First-principles data

normal Al-O bond near the interface of a-Al2O3 on a MoS2 monolayer, 2.1 Å into the amorphous Al2O3 from interface 1, total charge 0, reaction: among the atoms of Al-O + HF, a step that breaks Al-O, Al-O, Al-O and O-H and forms Al-O, Al-O and O-H / r2SCAN+rVV10 (remark: one path at one site in one model; a more direct path may be much lower; may include a change elsewhere in the stack; not checked against measurements) / TS energy referenced to the separated reactants, neutral site and gas-phase HF: 0.39 eV
a regular Si-N bond near the interface of Si3N4 on Si(001), 0.5 Å into the Si from interface 1, total charge 0, reaction: among the atoms of Si-N + HF, a step that breaks F-H and forms Si-F and N-H / RPBE (remark: one path at one site in one model; a more direct path may be much lower; not checked against measurements) / TS energy referenced to the separated reactants, neutral site and gas-phase HF: 1.12 eV
normal Si-O bond in the near-interface region of the SiO2/Si(001) stack, 0.7 Å into the amorphous SiO2 from interface 1, total charge 0, reaction: among the atoms of Si-O + HF, a step that breaks F-H and forms Si-F and O-H / HISS (remark: one path at one site in one model; a more direct path may be much lower; not checked against measurements) / TS energy referenced to the separated reactants, neutral site and gas-phase HF: 1.12 eV